DFT results

[LAK + Boltzmann transport with a constant relaxation time] CaRu₂Ge₂ in I4/mmm, r²SCAN geometry (remark: the same calculation in r2SCAN missed its lab check on Hall coefficients for a constant mean free path; so anisotropic that a polycrystal's value can lie far from the mean): ordinary R_H at 295 K (H ∥ a, low-field limit, negative if electron-like) = -9.48 ×10⁻¹⁰ m³/C, initial slope dρ_H/dB of the ordinary Hall resistivity at 295 K for B ∥ c (negative if electron-like) = 2.48 ×10⁻¹⁰ m³/C, ordinary Hall effect (OHE) coefficient averaged over orientations at 295 K (weak field, negative for electrons) = -5.50 ×10⁻¹⁰ m³/C
[transition-state theory on rev-vdW-DF2//r2SCAN+rVV10 (no better than guessing on published processes)] Si(100)-(2×1), with one H on each dimer atom versus methylated amorphous SiO2 (a model of SiOCH), with 2.8 Si-CH3 and 1.4 OH per nm², initial uptake of tricarbonyl(2,3-dimethylbutadiene)ruthenium with no inhibitor, partial pressure of the precursor: 10 Pa (remark: this method missed its lab check on sticking probabilities; first steps on ideal surfaces, not a film's selectivity; one patch of a glass that a learned potential made; the limits are for a further step that takes 1 s or no time; the slab may have a lower form; this approach missed its lab check on selectivity; uptake on SiOCH may be too low): lower-bound log10 uptake selectivity (rate on H-terminated Si over rate on SiOCH) at 250 °C = -3.1, lower-bound log10 uptake selectivity (rate on H-terminated Si over rate on SiOCH) at 350 °C = -2.2, upper bound on log10 of the ratio of the uptake rate on H-terminated Si to that on SiOCH at 250 °C = -0.7, upper bound on log10 of the ratio of the uptake rate on H-terminated Si to that on SiOCH at 350 °C = 0.2